Formula & Case & Theory & Remark & Result \\
\hline
single Hf atom on freestanding 1T-HfS$_{2}$ monolayer with one S vacancy in the top S layer & as adsorbed, bottom-side approach & r2SCAN+rVV10 & this method missed its lab check & atom height above the monolayer mid-plane -2.16 Å \\
single Sn atom on freestanding 1H-TaS$_{2}$ monolayer with one S vacancy in the top S layer & as adsorbed, bottom-side approach & rev-vdW-DF2 & the same calculation in r2SCAN+rVV10 missed its lab check & atom height above the monolayer mid-plane -3.21 Å \\
single Mn atom on freestanding 1T-TiS$_{2}$ monolayer with one S vacancy in the top S layer & as adsorbed, bottom-side approach & r2SCAN+rVV10 & this method missed its lab check & atom height above the monolayer mid-plane -2.38 Å \\
one Au atom on free-standing monolayer 1H-MoTe2 with one Te vacancy in the upper face & at the transition state for passing through & r2SCAN+rVV10 & - & atom height above the monolayer mid-plane -2.17 Å; atoms-in-molecules (AIM) charge on Au -0.40 e; Hirshfeld spin moment of Au 0.01 Bohr magnetons; N↑ − N↓ 1 Bohr magnetons; shortest Au–Te interatomic distance 2.53 Å; shortest Au–Mo interatomic distance 2.64 Å \\
one Mg atom on free-standing monolayer GaSe with one Se vacancy in the upper face & where it lands from below & r2SCAN+rVV10 & this method missed its lab check & atom height above the monolayer mid-plane -3.56 Å \\
single Bi atom on freestanding GaSe monolayer with one Se vacancy in the top Se layer & as adsorbed, bottom-side approach & r2SCAN+rVV10 & this method missed its lab check & atom height above the monolayer mid-plane -5.47 Å \\
Na adatom on free-standing O-doped 1H-MoS$_{2}$ monolayer (one upper-face S replaced by O) & saddle-point geometry for through-sheet diffusion & r2SCAN+rVV10 & - & atom height above the monolayer mid-plane -0.14 Å; atoms-in-molecules (AIM) charge on Na 0.79 e; Hirshfeld spin moment of Na 0.01 Bohr magnetons; N↑ − N↓ 1 Bohr magnetons; shortest Na–O interatomic distance 2.02 Å; shortest Na–Mo interatomic distance 2.30 Å \\
single Mo atom on freestanding InSe monolayer with one Se vacancy in the top Se layer & at its energetically most favourable site & r2SCAN+rVV10 & - & atom height above the monolayer mid-plane 0.01 Å; atoms-in-molecules (AIM) charge on Mo 0.14 e; Hirshfeld spin moment of Mo 1.60 Bohr magnetons; N↑ − N↓ 2 Bohr magnetons; shortest Mo–In interatomic distance 2.68 Å; shortest Mo–Se interatomic distance 2.82 Å \\
one cesium atom on an unsupported 1H-MoS$_{2}$ monolayer with two neighbouring sulfur vacancies on the upper side & saddle-point geometry for through-sheet diffusion & r2SCAN+rVV10 & - & atom height above the monolayer mid-plane -0.90 Å; atoms-in-molecules (AIM) charge on Cs 0.60 e; Hirshfeld spin moment of Cs 0.05 Bohr magnetons; N↑ − N↓ 1 Bohr magnetons; shortest Cs–Mo interatomic distance 2.64 Å; shortest Cs–S interatomic distance 2.66 Å \\
single Pt atom on freestanding InSe monolayer with one Se vacancy in the top Se layer & landing site when arriving from above & r2SCAN+rVV10 & this method missed its lab check & atom height above the monolayer mid-plane 2.75 Å \\
one Ag atom on free-standing monolayer h-BN with a 21.8° tilt boundary of pentagons and heptagons, with B-B bonds & at the transition state for passing through & r2SCAN+rVV10 & - & atom height above the monolayer mid-plane -0.33 Å; atoms-in-molecules (AIM) charge on Ag 0.02 e; Hirshfeld spin moment of Ag 0.17 Bohr magnetons; N↑ − N↓ 1 Bohr magnetons; shortest Ag–N interatomic distance 2.01 Å; shortest Ag–B interatomic distance 2.02 Å \\
one Bi atom on free-standing monolayer 1T-HfSe2 with one Se vacancy in the upper face & where it lands from above & r2SCAN+rVV10 & this method missed its lab check & atom height above the monolayer mid-plane 2.13 Å \\
one Ni atom on free-standing monolayer 1H-TaS2 with one S vacancy in the upper face & where it lands from above & rev-vdW-DF2 & the same calculation in r2SCAN+rVV10 missed its lab check & atom height above the monolayer mid-plane 1.52 Å \\
one Bi atom on a free-standing 1H-MoSe$_{2}$ sheet with a MoSe3 vacancy complex cut from the top side, three Se neighbours of the missing Mo being absent & as adsorbed, bottom-side approach & r2SCAN+rVV10 & this method missed its lab check & atom height above the monolayer mid-plane -2.18 Å \\
isolated W adatom on free-standing 1H-phase monolayer MoS$_{2}$ with one S vacancy in the top surface, strained biaxially by +6% (tensile) & landing site when arriving from above & r2SCAN+rVV10 & this method missed its lab check & atom height above the monolayer mid-plane 1.01 Å \\
single Rh atom on freestanding GaS monolayer with one S vacancy in the top S layer & landing site when arriving from above & r2SCAN+rVV10 & this method missed its lab check & atom height above the monolayer mid-plane 2.40 Å \\